{"formula": "Pb5SSeTe3", "sg": "Cm", "xc": "SevenNet-0 (machine-learned potential)", "ΔH_f [eV atom⁻¹]": -0.5}
{"formula": "Zn4InGaO7", "sg": "P63/mmc", "xc": "HSE06", "computed bandgap [eV]": 2.8, "experimental value": "Zn4InGaO7 (amorphous): optical gap 2.85 eV (298 K, nominal target composition, film Zn content differs, Tauc plot)"}
{"formula": "GaAl2N3", "sg": "I4/mmm", "xc": "PBEsol on HSE06 bands+SOC", "spherically averaged electron mobility μ_n (300 K) [cm²/(V s)]": 319.4, "μ_n (⊥ c, T = 300 K) [cm²/(V s)]": 348.4, "mobility of electrons parallel to the c axis at T = 300 K [cm²/(V s)]": 261.4, "average electron mobility in the strained plane at 300 K [cm²/(V s)]": 348.4, "μ_e at 300 K (⊥ strained plane) [cm²/(V s)]": 261.4, "directionally averaged hole mobility at 300 K [cm²/(V s)]": 142.1}
{"formula": "Lu2N", "sg": "P-3m1", "xc": "PBEsol", "ΔH_f [eV atom⁻¹]": -1.2}
{"formula": "AlAs3Ga3Sb", "sg": "Pm", "xc": "LDA", "remark": "doubtful: the gap is so narrow that the bands may be crossed or inverted", "computed E_g (direct) [eV]": 0.042}
{"formula": "Mg2ZnAl", "sg": "P63/mmc", "xc": "HSE06", "remark": "doubtful: it includes the strain energy of another functional's geometry", "ΔH_f [eV atom⁻¹]": 0.0}
{"formula": "Mg2CdTe3", "sg": "Cmc21", "xc": "r2SCAN", "mean atomic volume [A^3/atom]": 34}
{"formula": "Se4Si3", "sg": "Pbam", "case": "uniaxial [010] strain of +0.8%", "xc": "r2SCAN", "remark": "without LO-TO splitting", "top zone-centre optical mode [cm^-1]": 387}
{"formula": "AgKO2", "sg": "C2/m", "xc": "MACE-MPA-0 (machine-learned potential)", "bulk modulus [GPa]": 45}
{"formula": "As3B3BiGa", "sg": "P3m1", "xc": "PET-OMAD-S (machine-learned potential)", "mean atomic volume [A^3/atom]": 17}
{"formula": "Mg2ZnI6", "sg": "C2/m", "xc": "LDA", "remark": "doubtful", "orientationally averaged effective hole mass (harmonic average) [mₑ]": 0.674}
{"formula": "Cd3MgS2Se2", "sg": "R3m", "case": "under 4.5 GPa", "xc": "LDA", "mean atomic volume [A^3/atom]": 24}
{"formula": "BaF6Pb", "sg": "R-3m", "xc": "r2SCAN", "softest optical mode frequency at q = 0 (negative if unstable) [cm^-1]": -63.65, "mean high-frequency relative permittivity": 2.502, "n_avg (long-wavelength limit, mean over directions)": 1.582, "optical anisotropy Δn (n_e − n_o)": 0.058}
{"formula": "BaRhIrAl2", "sg": "I-4m2", "xc": "SG4", "remark": "without LO-TO splitting", "top zone-centre optical mode [cm^-1]": 355}
{"formula": "Br5ClCs2Sn", "sg": "I4mm", "case": "using the Cs2GeClBr5 cell parameters", "xc": "DD-r2SCANH", "computed bandgap [eV]": 4.2}
{"formula": "Cl6Na2PbSr", "sg": "R3", "case": "using the Na2SrPbBr6 cell parameters", "xc": "r2SCAN", "static k value": 14}